Computed values

According to r²SCAN, C substituting for Si at the tetragonal MoSi2(110)/N-terminated WC-type TaN(0001) coincidence interface (solute replacing the most open Si atom, one per 0.71 nm², 4:9 surface-cell coincidence, 0.1° rotation, strain on TaN 2.8% and 2.5%) (remark: not checked against measurements; an idealized interface, with no sites tried inside the TaN) has an energy change on moving the solute from a substitutional site in bulk MoSi2 to the segregation site of -0.78 eV. According to r²SCAN, As substituting for Si at the coincidence interface of tetragonal MoSi2(110) with bcc Ta(110) (one solute atom per 1.06 nm², matched at 3:7 surface cells, rotated by 24.7°, Ta strained by 1.4% and -3.1%) (remark: not checked against measurements; an idealized interface, with no sites tried inside the Ta) has a segregation energy at the most stable site, relative to a substitutional site in bulk MoSi2 (negative = favorable segregation) of -0.44 eV. According to r²SCAN, substitutional Sb on an Si site at the coincidence interface between tetragonal MoSi2(110) and Ru(0001) (solute on the most compressed Si site, 1 solute per 1.24 nm², 7:19 surface-cell match, 4.2° rotation, Ru strained 1.6% and 1.3%) (remark: not checked against measurements; an idealized interface, with no sites tried inside the Ru) has an energy change on moving the solute from a substitutional site in bulk MoSi2 to the segregation site of -0.13 eV. According to RPBE, Ti substituting for Si at the coincidence interface of tetragonal MoSi2(110) with Ti-terminated TiN(111) (0.71 nm² of interface per solute atom, surface cell ratio 4:9, relative rotation 0.1°, residual TiN strain 0.9% / 0.6%) (remark: not checked against measurements; an idealized interface, with no sites tried inside the TiN) has a segregation energy at the most stable site, relative to a substitutional site in bulk MoSi2 (negative = favorable segregation) of -0.60 eV. At the RPBE level, substitutional P on a Mo site at the tetragonal MoSi2(110)/β-Si3N4(0001) coincidence interface (0.53 nm² of interface per solute atom, surface cell ratio 3:1, relative rotation 29.9°, residual Si3N4 strain 3.1% / 2.8%) (remark: not checked against measurements; an idealized interface, with no sites tried inside the Si3N4) shows a segregation energy at the most stable site, relative to a substitutional site in bulk MoSi2 (negative = favorable segregation) of -4.10 eV.